Formula & Symmetry & System & Method & Remark & EA [eV] \\
\hline
Y2OS2 & P21/c & (001) surface, 13.4 Å film & HSE03 & - & 3.23 \\
SbS2 & C2/m & sheet, 2 layers & TM & - & 3.48 \\
Sc$_{2}$S$_{3}$ & - & selenium atom occupying a sulfur lattice site (3-fold site) in a sheet, 1 in 21 & r2SCAN & - & 4.98 \\
Zn4SSe3 & Cm & (010) surface, 9.8 Å film & BEEF-vdW & - & 4.11 \\
(1 0 0)-oriented SrSiAs$_{2}$O$_{8}$ surface & C2/m & 3.9 Å film & r2SCAN & - & 5.62 \\
(0 1 0)-oriented Pb$_{2}$CdSe$_{2}$Te surface & Immm & 12.1 Å film & r2SCAN+rVV10+SOC & - & 4.06 \\
(11$\bar{2}$0)-oriented InAl$_{3}$P$_{3}$Sb surface & R3m & 8.1 Å film & r2SCAN & - & 4.06 \\
(1 0 0)-oriented double perovskite Sr$_{2}$IrCuO$_{6}$ surface & - & 5.3 Å film & PBEsol & not the ground state & 4.44 \\
(11$\bar{2}$0)-oriented Hf$_{2}$PtNiSi$_{2}$ surface & R3m & 4.2 Å film & HSE06 & - & 3.48 \\
MgPb4Se5 & C2/m & (010) surface, 8.4 Å film & HSE06 & - & 3.23 \\
CdPSe2S & C2/m & sheet, 1 layer & r2SCAN+D3(BJ) & - & 3.95 \\
(0 0 1)-oriented ordered Na$_{0.8}$Li$_{0.2}$I surface & Immm & 11.2 Å film & r2SCAN & - & 1.97 \\